Computed values

Within r²SCAN, platinum dioxide [Pa-3] (element: O) is found to have a principal component of the electric field gradient at the oxygen nucleus of -21.37 10²¹ V/m², an asymmetry parameter of the electric field gradient at the oxygen site of 0.00, a C<sub>Q</sub>(¹⁷O) of 13.23 MHz and a highest ¹⁷O NQR frequency of 3.97 MHz.